DFT results

We ran HSE on cubic TiAs (P2_13) and found that its density of states within about 0.4 eV of the Fermi level is 0.365 states/eV per atom.

When the (100) surface of LaAu2Ag2 (I4/mmm) (10.0 Å film) is calculated with N12, the theoretical band gap is 0.00 eV.

We ran GGA-PBEsol on Mo substituting for Ta in Bi3TaO7 (C2221) (1 in 4) and found that its substitution energy is 3.71 eV.

We ran r²SCAN+D3(BJ) on a free-standing 2D crystal of monoclinic W2S3Te (C2/m) (number of layers: 2) and found that its mean distance to the nearest neighbour is 2.453 Å, its height between the outermost atoms is 10.00 Å and its mean spacing of the layers is 6.267 Å.

When Cd substituting for Ta in B-Ta2O5 (C2/c) (1 in 8) is calculated with r²SCAN+rVV10, the substitution energy is 12.56 eV.

We ran r²SCAN+SOC on Ga substituting for Mg in MgAg2Zn (Fm-3m) (1 in 8) and found that its substitution energy is 0.59 eV.

When an Au dopant on a Rh site in orthorhombic Zr5Rh2Pt (Fmmm) (substitution level 1/8) is calculated with GGA-PBEsol, the substitution energy is 0.52 eV.

We ran GGA-PBEsol on monoclinic In2GaSb3 (C2/m) and found that its formation energy is 0.00 eV/atom.

When a neutral Ti vacancy in BaAl2Ti2O8 (P-3) (26-atom cell, from the pure elements) is calculated with r²SCAN, the formation energy is 16.76 eV.

We ran GGA-PBEsol on a (100)-oriented film of Co3Ga (t ≈ 7 Å, outermost Ga atoms replaced with Al) and found that its net magnetic moment is 1.00 μB/atom.

When the (11-20) surface of Ti2V2CN3 (R-3m) (7.4 Å film) is calculated with LDA (remark: doubtful: it includes the strain energy of another functional's geometry), the surface energy is 3.11 J/m2.

We ran GGA-PBEsol on orthorhombic Si4C3Ge (100) (Pmn2_1) (t_film = 8.0 Å) and found that its ionization energy is 4.83 eV.

We ran GGA-PBEsol on CsVN2 (Fd-3m) (remark: doubtful) and found that its hole mass (harmonic mean over directions) is 0.253 m_e.

When a Cd dopant on an Al site (site 2 of 2) in monoclinic Ti5Ru8Al3 (P2/m) (substitution level 1/6) is calculated with optB88-vdW, the density of states within about 0.4 eV of the Fermi level is 0.485 states/eV per atom.

We ran r²SCAN-L on Bi substituting for Nb (site 1 of 2) in Ta3Nb4N7 (I4/mmm) (12.5% Bi) and found that its density of states within about 0.4 eV of the Fermi level is 0.421 states/eV per atom.

When a Ge dopant on a Ga site (site 2 of 2) in tetragonal In4Ga3Sb7 (I-4m2) (substitution level 1/6) is calculated with r²SCAN, the lattice constant a is 4.529 Å, the lattice constant c is 44.66 Å, the mean distance from the doped site to its 4 nearest neighbours is 2.735 Å and the change in volume per atom is 0.919 %.

We ran r²SCAN+rVV10 on a free-standing 2D crystal of monoclinic SnGeSTe (Pm) (number of layers: 2) and found that its hole mass (harmonic mean over directions) is 0.212 m_e.

We ran HSE12 on the (11-20) surface of Ga2Al2NP3 (P3m1) (7.3 Å film) (remark: doubtful: it includes the strain energy of another functional's geometry) and found that its surface energy is 0.45 J/m2.

When rhombohedral Co2NiAl (11-20) (R3m) (t_film = 6.4 Å) is calculated with MEAM (force field), the surface energy is 1.71 J/m2.

When neutral antisite Si on the Co sublattice (next to 1 Al and 7 Si) in triclinic Co3AlSi5 (P-1) (supercell of 36 atoms) is calculated with HSE, the density of states within about 0.4 eV of the Fermi level is 0.253 states/eV per atom.

We ran HSEsol on Ag3BrI2 (Imm2) and found that its theoretical smallest direct gap is 2.275 eV and its hole mass (harmonic mean over directions) is 0.546 m_e.

When HfZrPt2AlBi (I-4) is calculated with PET-MAD-S 1.6 (machine-learned potential), the transverse speed of sound in a polycrystal is 2.025 km/s and the elastic Debye temperature is 244.0 K.

When orthorhombic W3MoS2Te6 (Pmm2) is calculated with HSE, the theoretical widest gap near the Fermi level is 0.690 eV and the theoretical gap between filled and empty levels is 0.690 eV.

We ran r²SCAN on neutral antisite S on the C sublattice in hexagonal Zr3C2S (P6_3/mmc) (48-atom cell, chemical potentials of the pure elements) and found that its formation energy is 0.06 eV.